First-principles data

## orthorhombic LaPd2Au (Pmma)
PBEsol+DMFT results
largest local d moment surviving at long times in the paramagnet: 0.019 Bohr magnetons

## SrTcO3 (C2/m), (100) surface, 6.1 Å film
PBEsol+DMFT results
largest local d moment surviving at long times in the paramagnet: 0.019 Bohr magnetons
maximum equal-time d-shell moment: 1.689 Bohr magnetons

## (100) tetragonal FeRhNi2 surface (I4/mmm), 3.6 Å film
PBEsol+DMFT results
largest local d moment surviving at long times in the paramagnet: 2.846 Bohr magnetons
maximum equal-time d-shell moment: 2.978 Bohr magnetons

## MnPdO4 (C2/m), sheet, 1 layer
PBEsol+DMFT results
remark: not the ground state
largest local d moment surviving at long times in the paramagnet: 2.951 Bohr magnetons
maximum equal-time d-shell moment: 3.155 Bohr magnetons

## hexagonal Ni2SnTe2 (P6_3/mmc)
PBEsol+DMFT results
largest local d moment surviving at long times in the paramagnet: 0.066 Bohr magnetons
maximum equal-time d-shell moment: 0.978 Bohr magnetons
quasiparticle mass enhancement: 1.190

## (101) tetragonal MnCo3Al2 surface (P4/mmm), 5.4 Å film
PBEsol+DMFT results
largest local d moment surviving at long times in the paramagnet: 3.528 Bohr magnetons
maximum equal-time d-shell moment: 3.692 Bohr magnetons

## (0001) rhombohedral Ni2CuSn4 surface (R-3m), 8.6 Å film
PBEsol+DMFT results
largest local d moment surviving at long times in the paramagnet: 0.073 Bohr magnetons
maximum equal-time d-shell moment: 0.969 Bohr magnetons
quasiparticle mass enhancement: 1.131

## hexagonal MnFeGe (P-62m), neutral manganese monovacancy (V(Mn)), 27-atom cell
PBEsol+DMFT results
largest local d moment surviving at long times in the paramagnet: 3.034 Bohr magnetons
maximum equal-time d-shell moment: 3.299 Bohr magnetons

## (100) monoclinic Cr2MnZnF8 surface (C2/m), 6.8 Å film
PBEsol+DMFT results
remark: not the ground state
largest local d moment surviving at long times in the paramagnet: 4.927 Bohr magnetons
maximum equal-time d-shell moment: 4.935 Bohr magnetons

## tetragonal Sc5Ni2Bi (I4/mcm)
PBEsol+DMFT results
largest local d moment surviving at long times in the paramagnet: 0.031 Bohr magnetons
maximum equal-time d-shell moment: 1.025 Bohr magnetons

## tetragonal NiAg2Al4 (I4mm), neutral aluminum monovacancy (V(Al)) (next to 4 Ni), 35-atom cell
PBEsol+DMFT results
largest local d moment surviving at long times in the paramagnet: 0.043 Bohr magnetons
maximum equal-time d-shell moment: 0.929 Bohr magnetons

## orthorhombic Ti3Pt2Zn (Pmma)
PBEsol+DMFT results
largest local d moment surviving at long times in the paramagnet: 0.366 Bohr magnetons
maximum equal-time d-shell moment: 1.675 Bohr magnetons

## (100) orthorhombic VFePt2 surface (Pmmn), 4.3 Å film
PBEsol+DMFT results
largest local d moment surviving at long times in the paramagnet: 2.490 Bohr magnetons
maximum equal-time d-shell moment: 2.736 Bohr magnetons

## orthorhombic HMnOCl (Cmc2_1)
PBEsol+DMFT results
largest local d moment surviving at long times in the paramagnet: 4.873 Bohr magnetons
maximum equal-time d-shell moment: 4.886 Bohr magnetons

## MnPt7 (I4/mmm)
PBEsol+DMFT results
largest local d moment surviving at long times in the paramagnet: 4.194 Bohr magnetons
maximum equal-time d-shell moment: 4.269 Bohr magnetons

## trigonal diiron silicide (P-3m1), substitutional platinum impurity at the silicon site (Pt(Si)), 1 in 12
PBEsol+DMFT results
largest local d moment surviving at long times in the paramagnet: 2.302 Bohr magnetons
maximum equal-time d-shell moment: 2.579 Bohr magnetons

## (100) tetragonal SrRuPF surface (P4/nmm), 4.0 Å film
PBEsol+DMFT results
largest local d moment surviving at long times in the paramagnet: 0.174 Bohr magnetons
maximum equal-time d-shell moment: 1.429 Bohr magnetons

## orthorhombic Cu2FeSiSe4 (Fmm2)
PBEsol+DMFT results
largest local d moment surviving at long times in the paramagnet: 3.770 Bohr magnetons
maximum equal-time d-shell moment: 3.816 Bohr magnetons

## cubic Nb6PtAl (Pm-3)
PBEsol+DMFT results
largest local d moment surviving at long times in the paramagnet: 0.177 Bohr magnetons
maximum equal-time d-shell moment: 1.743 Bohr magnetons
quasiparticle mass enhancement: 1.139

## (11-20) trigonal CoAu2AgIn surface (P3m1), 8.7 Å film
PBEsol+DMFT results
largest local d moment surviving at long times in the paramagnet: 1.798 Bohr magnetons
maximum equal-time d-shell moment: 1.921 Bohr magnetons

## TiAl3 (I4/mmm), Bi substituting for Ti (site 2 of 2), 25% Bi
PBEsol+DMFT results
largest local d moment surviving at long times in the paramagnet: 0.118 Bohr magnetons
maximum equal-time d-shell moment: 1.663 Bohr magnetons

## rhombohedral Ag2MnSnBr6 (R-3)
PBEsol+DMFT results
largest local d moment surviving at long times in the paramagnet: 4.839 Bohr magnetons
maximum equal-time d-shell moment: 4.855 Bohr magnetons

## (001) triclinic Cd2CuP2O8 surface (P-1), 6.5 Å film
PBEsol+DMFT results
largest local d moment surviving at long times in the paramagnet: 0.859 Bohr magnetons
maximum equal-time d-shell moment: 0.938 Bohr magnetons

## Ru2Co3, (001)-oriented film, about 13 Å thick ({110} on the underlying cubic axes)
PBEsol+DMFT results
largest local d moment surviving at long times in the paramagnet: 0.738 Bohr magnetons
maximum equal-time d-shell moment: 1.637 Bohr magnetons
quasiparticle mass enhancement: 1.888